Formula  Symmetry  System  Theory  Theoretical widest gap near the Fermi level [eV]  Theoretical gap between filled and empty levels [eV]
Cu2HgSnTe4  I-42m  Be dopant on a Cu site (Be_Cu), substituted fraction x = 1/8  HSE  0.310  0.000